DFT results

hexagonal intermetallic LaRuZn (space group P6̄m2) by LAK (remark: doubtful) → avg. Fermi velocity vF 3.611 10⁵ m/s
rhombohedral indium aluminum phosphide (InAl₃P₄) (space group R3m) by DFT-PBEsol (remark: doubtful) → c-axis phonon thermal conductivity κph at room temperature 13.17 W m-1 K-1